DFT results

polar Pca2₁ Hf0.5Zr0.5O2 with cation-site Sc and anion-site Cl fractions of 6.25% and 3.12% respectively, no applied stress, one SQS realization with cell contents Hf15Zr15Sc2O62Cl2
functional: HSE06 on r2SCAN+rVV10 geometries
remark: not checked against measurements
calculated band gap (counting any defect levels): 5.50 eV

Ag-doped antipolar orthorhombic Pbca Hf0.5Zr0.5O2 with 6.25% Ag on the cation sites and 4.69% charge-compensating O vacancies on the O sites, no applied stress, one SQS realization with cell contents Hf15Zr15Ag2O61
functional: DFT-r2SCAN
remark: not checked against measurements
calculated band gap (counting any defect levels): 3.00 eV

oxygen-deficient ferroelectric o-phase Hf0.5Zr0.5O2 (Pca2_1), uncompensated, O-site vacancy fraction 1.56%, (111) film, +2% biaxial strain, Hf16Zr16O63 SQS cell, homogeneous polarization switching via the tetragonal phase
functional: HSE06 on r2SCAN+rVV10 geometries
calculated band gap (at the transition state): 2.38 eV

4-layer GaS with stacking sequence AbbA-BccB-CaaC-BccB, site letters run upward through the stack, cations lowercase and anions uppercase
functional: r2SCAN+rVV10
remark: not checked against measurements
calculated band gap: 2.08 eV

bilayer of GaSe-type Ga2SSe (S-Ga-Ga-Se from the bottom) on GaSe in AbbA CaaC stacking, stacking sequence read from the bottom up, capital letters denote anions, lattice-matched by strain
functional: HSE06 on r2SCAN+rVV10 geometries
remark: not checked against measurements
calculated band gap: 2.48 eV

polar Pca2₁ ZrO2 with cation-site La and anion-site H fractions of 3.12% and 1.56% respectively, 0 GPa, one Zr31LaO63H quasirandom supercell, spatially uniform +P to −P switching, tetragonal pathway
functional: HSE06 on r2SCAN+rVV10 geometries
calculated band gap (at the transition state): 5.55 eV

rock-salt CaO supercell with 8 of its 16 Ca atoms replaced by Be, single SQS, zero stress, space group P1
functional: r2SCAN+rVV10
remark: not checked against measurements; the rock-salt cell is probably only metastable; the rock-salt cell is partly reconstructed
calculated band gap: 4.25 eV

antipolar orthorhombic (Pbca) Hf0.5Zr0.5O2 with S on 6.25% of the anion sites, no applied stress, one SQS realization with cell contents Hf16Zr16O60S4
functional: HSE06 on r2SCAN+rVV10 geometries
remark: not checked against measurements
calculated band gap (counting any defect levels): 3.56 eV

α-PbO2-type TiO2 supercell (16 formula units) containing 1 Gd_Ti and 1 F_O substitutional defects, stress-free P1 structure, lowest-energy arrangement identified
functional: HSE06 on r2SCAN+rVV10 geometries
remark: not checked against measurements; the α-PbO2-type cell is partly reconstructed; the α-PbO2-type cell's phonons weren't tested; 4f levels left out
calculated band gap: 4.33 eV

polar orthorhombic (Pca21) Hf0.5Zr0.5O2 with Lu on 6.25% of the cation sites and compensating vacancies on 1.56% of the O sites, clamped to the polar phase's (001) plane at -2% biaxial strain, in its own lowest orientation, one quasi-random Hf15Zr15Lu2O63 cell
functional: HSE06 on r2SCAN+rVV10 geometries
remark: not checked against measurements
calculated band gap (counting any defect levels): 4.96 eV

bilayer of BiTeCl (Te-Bi-Cl from the bottom) on BiTeCl (Cl-Bi-Te from the bottom) in AcB CaB stacking, site letters run upward through the stack, cations lowercase and anions uppercase
functional: rev-vdW-DF2
remark: not checked against measurements
calculated band gap: 1.28 eV

polar Pca2₁ phase of ZrO2 with 6.25 cat.% Lu and compensating vacancies on 1.56% of O sites, (001) film, 0% biaxial strain, Zr30Lu2O63 SQS cell, homogeneous polarization switching via the tetragonal phase
functional: HSE06 on r2SCAN+rVV10 geometries
calculated band gap (at the transition state): 5.29 eV

polar Pca2₁ HfO2 with cation-site Gd and anion-site F fractions of 12.5% and 6.25% respectively, fully relaxed, one Hf28Gd4O60F4 SQS, lowest unconstrained polarization switching pathway found for 32 f.u.
functional: HSE06 on r2SCAN+rVV10 geometries
remark: 4f levels left out
calculated band gap (at the transition state): 5.98 eV

zinc blende GaN with Ca on 16.7% of the cation sites and Sn on 16.7% of the cation sites, stress-free, one quasi-random Ga32Ca8Sn8N48 cell
functional: HSE06 on r2SCAN+rVV10 geometries
remark: this method missed its lab check
calculated band gap (counting any defect levels): 1.71 eV

gallium- and lutetium-codoped wurtzite AlN, with 16.7% and 16.7% of cation sites occupied, respectively, no applied stress, one SQS realization with cell contents Al32Ga8Lu8N48
functional: HSE06 on r2SCAN+rVV10 geometries
remark: this method missed its lab check
calculated band gap (counting any defect levels): 4.41 eV

Pca2₁ HfO2 with Ga on 9.38% and V on 9.38% of the cation sites, no applied stress, one SQS realization with cell contents Hf26Ga3V3O64
functional: DFT-PBEsol
remark: not checked against measurements
calculated band gap (counting any defect levels): 1.83 eV

rock-salt MgO with 2 Sc for Mg and 2 Li for Mg in 16 formula units, lowest arrangement found, stress-free, space group C2/m
functional: DD-PBE0 on r2SCAN+rVV10 geometries
remark: not checked against measurements
calculated band gap: 7.64 eV

In2Te3/In2Te3 bilayer with α-In2Se3-type layers, sixfold sides facing each other and stacking sequence AbBcA BaCcB, site letters run upward through the stack, cations lowercase and anions uppercase
functional: HSE06 on r2SCAN+rVV10 geometries
remark: not checked against measurements; a layer's own planes slip at some shifts, so it may keep its form only by symmetry
calculated band gap: 1.07 eV

polar orthorhombic (Pca21) ZrO2 with In on 6.25% of the cation sites and compensating vacancies on 1.56% of the O sites, (001) film at -2% biaxial strain, one quasi-random Zr30In2O63 cell, uniform polarization reversal with oxygen crossing the cation planes, through Pbcm
functional: HSE06 on r2SCAN+rVV10 geometries
calculated band gap (at the transition state): 4.80 eV

layered hexagonal phase of AlN containing magnesium at 16.7% and titanium at 16.7% of the cation sites, constrained to stay flat, in-plane cell vectors of the wurtzite phase's (0001) plane scaled by -2% biaxial strain, one special quasi-random Al32Mg8Ti8N48 cell
functional: DFT (LDA)
remark: the same calculation in HSE06 missed its lab check
calculated band gap (counting any defect levels): 0.37 eV

Pca2₁ HfO2 with Sc on 12.5% and Mo on 6.25% of the cation sites, no applied stress, one SQS realization with cell contents Hf26Sc4Mo2O64
functional: DFT-HSE06
remark: not checked against measurements
calculated band gap (counting any defect levels): 3.24 eV

AlN in the zinc blende structure with As on 4.17% of anion sites, relaxed lattice, Al48N46As2 simulation cell
functional: DFT-r2SCAN
remark: the same calculation in HSE06 missed its lab check
calculated band gap (counting any defect levels): 2.63 eV

wurtzite GaN with Lu on 33.3% of the cation sites, (0001) film at +1% biaxial strain, one quasi-random Ga32Lu16N48 cell, uniform polarization reversal through the layered hexagonal structure
functional: HSE06 on r2SCAN+rVV10 geometries
calculated band gap (at the transition state): 2.58 eV

polar orthorhombic (Pca21) ZrO2 with Se on 3.12% of the anion sites, stress-free, Zr32O62Se2 cell
functional: HSE06 on r2SCAN+rVV10 geometries
remark: not checked against measurements
calculated band gap (counting any defect levels): 3.10 eV

layered hexagonal (held flat) AlN with P on 4.17% of the anion sites, stress-free, Al48P2N46 cell
functional: HSE06 on r2SCAN+rVV10 geometries
remark: this method missed its lab check
calculated band gap (counting any defect levels): 4.09 eV

a 6-layer stack of WSe2 in AbA CaC AbA BcB AbA BcB stacking, sites lettered from the bottom, anions in capitals
functional: r2SCAN+rVV10
remark: not checked against measurements
calculated band gap: 1.21 eV

monoclinic P21/c ZrO2 co-doped with Si (3.12%) and Ti (3.12%) on the cation sublattice, no applied stress, one SQS realization with cell contents Zr30SiTiO64
functional: HSE06 on r2SCAN+rVV10 geometries
remark: not checked against measurements
calculated band gap (counting any defect levels): 4.75 eV

polar Pca2₁ phase of ZrO2 with 6.25 cat.% Er and compensating vacancies on 1.56% of O sites, (001) film with ε_xx = ε_yy = 0% in the film plane, one Zr30Er2O63 SQS supercell, homogeneous reversal, former spacer layers carrying the polarization afterwards and former polar layers acting as spacers
functional: HSE06 on r2SCAN+rVV10 geometries
remark: 4f levels left out
calculated band gap (at the transition state): 5.15 eV

polar Pca2₁ phase of ZrO2 with 12.5 cat.% Gd and compensating vacancies on 3.12% of O sites, lattice-matched to the polar phase's (001) plane under -2% biaxial strain, own minimum-energy orientation, cation disorder from a single Zr28Gd4O62 SQS
functional: DFT (LDA)
remark: not checked against measurements; 4f levels left out
calculated band gap (counting any defect levels): 3.48 eV

rock-salt GaN co-doped with 4.17 at.% Sr and 4.17 at.% Ti (cation basis), no applied stress, one SQS realization with cell contents Ga44Sr2Ti2N48
functional: HSE06 on r2SCAN+rVV10 geometries
remark: this method missed its lab check
calculated band gap (counting any defect levels): 1.83 eV

polar Pca2₁ phase of HfO2 with 6.25 cat.% Nd and compensating vacancies on 1.56% of O sites, (111) film, 0% biaxial strain, one Hf30Nd2O63 SQS, lowest-barrier unconstrained switching path found, 32 f.u.
functional: HSE06 on r2SCAN+rVV10 geometries
remark: 4f levels left out
calculated band gap (at the transition state): 5.12 eV

rock-salt AlN co-doped with 12.5 at.% Mg and 4.17 at.% W (cation basis), no applied stress, one SQS realization with cell contents Al40Mg6W2N48
functional: HSE06 on r2SCAN+rVV10 geometries
remark: this method missed its lab check
calculated band gap (counting any defect levels): 2.02 eV